Computed values

Be2PO2F5 (C2) / DFT-PBE / magnetization M: 0.00 μ_B/atom
Tl3TaS4 (P63) / DFT-r2SCAN / magnetization M: 0.00 μ_B/atom
Cs2AgScF6 (Fm-3m) / PBE0 / magnetization M: 0.00 μ_B/atom
MnClF2 (P4/mmm) / DFT-r2SCAN / magnetization M: 1.00 μ_B/atom
AgPO3 (I4122) / DFT-PBE / magnetization M: 0.00 μ_B/atom
Ti2MoRu (Fm-3m) / DFT-r2SCAN / magnetization M: 0.00 μ_B/atom
TiVBr6 (P1) / r2SCAN+U+rVV10 (remark: the magnetic order is undecided) / magnetization M: 0.38 μ_B/atom
CaLuCuSe3 (Cmcm) / DFT-HSE06 / magnetization M: 0.00 μ_B/atom
EuCuZnP2 (P3m1) / DFT-r2SCAN / magnetization M: 1.30 μ_B/atom
GdLuAl6 (Fm-3m) / DFT-r2SCAN / magnetization M: 0.00 μ_B/atom
PbGeF6 (R-3m) / DFT-r2SCAN / magnetization M: 0.00 μ_B/atom
WRe3Al4 (P4mm) / DFT-r2SCAN / magnetization M: 0.00 μ_B/atom
Cu2UO2(PO4)2 (C2/m) / DFT-r2SCAN / magnetization M: 0.00 μ_B/atom
LaB3O6 (Cc) / DFT-HSE06 / magnetization M: 0.00 μ_B/atom
Sr2CdO3 (Pnma) / DFT-r2SCAN / magnetization M: 0.00 μ_B/atom
BiCrO3 (R-3) / r2SCAN+U / magnetization M: 0.00 μ_B/atom [measured: BiCrO3 (C2/c): saturation moment per atom = 0.01 μB (in a saturating field, approximate weak net moment of antiferromagnet, below 120 K)]